First-principles data

compound; symmetry; case; functional; remark; result
ZnCdMg2O4; P-4m2; +3% biaxial strain in (001), no Poisson relaxation; LDA; -; "strain energy Es 18.41 meV/atom; avg. in-plane stress (+ = tension) 7.411 GPa"
Sr2AsBr; R-3m; +2.4% biaxial strain parallel to (0001); PET-OMAD-S (machine-learned potential); -; "strain energy Es 6.814 meV/atom; avg. in-plane stress (+ = tension) 1.412 GPa"
AsSeCl; P3m1; +3% biaxial strain in (0001), no Poisson relaxation; r2SCAN+D3(BJ); -; "strain energy Es 14.71 meV/atom; avg. in-plane stress (+ = tension) 3.070 GPa"
SrCO3; R3m; uniaxially strained by +0.75% along [0001]; r²SCAN; -; "strain energy Es -0.008 meV/atom; σ_uniaxial (tensile > 0) 0.315 GPa"
Mn2BaSb2; I4/mmm; uniaxial [100] strain of +3%, laterally clamped; MACE-MPA-0 (machine-learned potential); not the ground state; "strain energy Es 5.117 meV/atom; σ_uniaxial (tensile > 0) 2.034 GPa"
AgInTe2; I-42d; -0.8% biaxial strain in the (100) plane; r2SCAN+SOC; -; "strain energy Es 0.555 meV/atom; avg. in-plane stress (+ = tension) -0.328 GPa"
Zn3BeTe4; P-4m2; -1.2% biaxial strain parallel to (100); PBEsol; -; "strain energy Es 2.507 meV/atom; avg. in-plane stress (+ = tension) -1.279 GPa"
chalcopyrite SnZnAs2; -; -1% biaxial strain parallel to (001); optPBE-vdW; -; "strain energy Es 1.358 meV/atom; avg. in-plane stress (+ = tension) -0.797 GPa"